DFT results

With BEEF-vdW, on RPBE's structures, we obtain for Ti7WN8 (1 0 0) (No. 225) an adsorption energy of H by BEEF-vdW of -0.58 eV, an adsorption energy of N by BEEF-vdW of -0.42 eV and an adsorption energy of H less that of N by BEEF-vdW of -0.16 eV. With r²SCAN+rVV10, we obtain for the (-111) surface of ZrGe8Si3Se24 (P1) a surface energy of 0.6 J/m2. Calculations on Na3Ti3Mo4Si4N16 (No. 6) with r²SCAN yield a volume of 10 Å³/atom. Calculations on 3C-silicon carbide (1 1 0) with r²SCAN yield a surface energy of 3.2 J/m2. In experiments on SiC (phase not stated), the mean surface energy is 2.8 J/m² (ceramic). Calculations on Tc6Ni3Pd5 (No. 174) with r²SCAN yield an energy of formation of 0.0 eV/atom. Calculations on the (112) surface of Cu2Al2TeSe3 (Fmm2) with HSE06, as a correction to r²SCAN+rVV10 (remark: a learned potential puts a cut that couldn't be used 0.12 J/m² lower) yield an ionisation energy by HSE06 of 5.54 eV and an electron affinity by HSE06 at the most stable face of 3.71 eV. Calculations on Cs3BS3 (1 0 -2) (No. 14) with r²SCAN yield a semilocal electron affinity of 0.64 eV and a semilocal ionisation energy of 3.52 eV. Calculations on Rb6PtTe2 (No. 71) with r²SCAN+rVV10 yield a shear modulus of 5 GPa and a Young's modulus of 14 GPa.